First-principles data

AlIn2(001) surface (C2/c), d_slab = 13.3 Å / HSE06 hybrid DFT (remark: doubtful: it includes the strain energy of another functional's geometry) / surface energy σ 0.52 J/m²
Sn3AuCa3Ge2 (P31m), Sc(Ca), substitution level 1/9 / HSE06 hybrid DFT / DOS within ~0.4 eV of EF 0.334 states/eV per atom
Y2SiSe (I41/amd) / MACE-MPA-0 (machine-learned potential) / Hill-averaged shear modulus GH 44.16 GPa / isotropic Young's modulus in the Voigt–Reuss–Hill (VRH) scheme 108.5 GPa / elastic constant C11 174.4 GPa / elastic constant C12 17.99 GPa / elastic constant C13 18.08 GPa / elastic constant C33 145.2 GPa
Ir3Mo (P6_3/mmc), Zn(Ir), substitution level 1/18 / r2SCAN meta-GGA / substitutional energy 0.71 eV
Pb3S2Se (P4/mmm) / GAM / calculated widest gap in the density of states around EF 0.572 eV / calculated E_LUMO − E_HOMO 0.572 eV
ZrSc5N6(010) surface (C2/m), d_slab = 14.3 Å / r2SCAN meta-GGA / surface energy σ 2.89 J/m²
monoclinic WO3 (P2_1/c), Mg(W) (site 1 of 2), substitution level 1/8 / vdW-DF2 (remark: doubtful: it includes the strain energy of another functional's geometry) / substitutional energy 7.07 eV
Bi2SnGa2 (I4/mmm) / HSE06 hybrid DFT / DOS within ~0.4 eV of EF 0.468 states/eV per atom
Ir4MgSr2Sb3 (P-4m2), neutral Vac(Sr), cell size N_atoms = 30 / DFT (PBEsol) / DOS within ~0.4 eV of EF 0.505 states/eV per atom
ZnMgS2(001) surface (Pnma), d_slab = 20.6 Å / HSE06 hybrid DFT / surface energy σ 0.50 J/m²
Ba2LuInSe5 (P21), neutral In vacancy, 36-atom cell / HSE06 hybrid DFT / calculated E_LUMO − E_HOMO 1.211 eV / total spin moment per cell 1 μ_B / maximum local spin moment 0.390 μ_B
SnNbS2Se2 (P-1) / rVV10 / DOS within ~0.4 eV of EF 0.403 states/eV per atom
Sn2Pt9Mn (P4/mmm) / r2SCAN+rVV10 / DOS within ~0.4 eV of EF 0.571 states/eV per atom / spin polarisation of the electronic states near the Fermi level 12.14 % / maximum local spin moment 4.239 μ_B
Sc2Y2CSb2 (I4/mmm), neutral Vac(C), 35 atoms per supercell, pure elements as reference / r2SCAN meta-GGA / formation energy E_f 2.00 eV
HfIn2O5(001) surface (Cmcm), d_slab = 5.4 Å / DFT (PBEsol) / ionization potential (IP) 5.48 eV
Ru2Ca2O7 (Imma), Ir(Ru) (site 1 of 2), substitution level 1/8 / DFT (PBEsol) / DOS within ~0.4 eV of EF 0.502 states/eV per atom / spin polarisation of the electronic states near the Fermi level 2.30 % / total spin moment per cell 3.945 μ_B / maximum local spin moment 1.200 μ_B
TiV2Ru (F-43m), neutral Ti vacancy, 32-atom cell, from the pure elements / DFT (PBEsol) / formation energy E_f 3.32 eV
B13C2 (R-3m), Br substituting for B (next to 2 C), 1 in 26 / r2SCAN meta-GGA / cell parameter a 5.657 Å / cell length c 12.62 Å / mean distance between the dopant and its 2 nearest neighbours 1.883 Å / relative change in volume per atom 4.865 %
Ga3Cu3Rh(0001) surface (P6_3/m), d_slab = 6.2 Å / HISS / calculated VBM–CBM gap 0.00 eV
CuNiSb2(11-20) surface (P-3m1), d_slab = 4.0 Å / MACE-MPA-0 (machine-learned potential) (remark: doubtful) / surface energy σ 0.62 J/m²
W2Ti2N3 (I4/mmm) / HSE06 hybrid DFT / DOS within ~0.4 eV of EF 0.276 states/eV per atom
MoW3S4Se2Te2 (P3m1), neutral Vac(S) (site 4 of 4), cell size N_atoms = 36 / r2SCAN+rVV10 / avg. 1NN radial relaxation around the defect (+ outward, − inward) -0.007 Å / maximum host-atom displacement 0.079 Å
Mg2SiO4 (P-3m1), Mo(Si), substitution level 1/6 / r2SCAN meta-GGA / total spin moment per cell 2 μ_B / maximum local spin moment 1.069 μ_B
Sn4TiSe10 (C2/m), two-dimensional structure, 2-layer / HSE06+D3 / EA 5.48 eV
VCrPt6 (P4/mmm), Ag substituting for Pt (next to 8 Pt and 4 V), 1 in 24 / r2SCAN meta-GGA / DOS within ~0.4 eV of EF 0.893 states/eV per atom / spin polarisation of the electronic states near the Fermi level 52.50 % / total spin moment per cell 17.56 μ_B / maximum local spin moment 3.359 μ_B
Cd4Mg2Se3Te3 (Cm) / WC / calculated widest gap in the density of states around EF 0.648 eV / calculated E_LUMO − E_HOMO 0.648 eV
Al2CuRh3 (P4/mmm), Si(Al), substitution level 1/8 / r2SCAN+SOC (remark: doubtful: it includes the strain energy of another functional's geometry) / substitutional energy 0.22 eV
Na2CN2(010) surface (C2/m), d_slab = 19.8 Å / DFT (PBEsol) / surface energy σ 0.31 J/m²
RuTa2Sc(100) surface (Immm), d_slab = 9.5 Å / HSE06 hybrid DFT / E_vac − EF 3.33 eV
BiTb2O2(101) surface (I4/mmm), d_slab = 3.7 Å / r2SCAN meta-GGA (remark: doubtful) / E_vac − EF 3.58 eV
Cd2STe (Pm) / HSE06 hybrid DFT / calculated widest gap in the density of states around EF 0.962 eV / calculated E_LUMO − E_HOMO 0.962 eV
IrGe4 (P3_121), Y(Ir), substitution level 1/6 / SCAN (remark: doubtful: it includes the strain energy of another functional's geometry) / substitutional energy 2.07 eV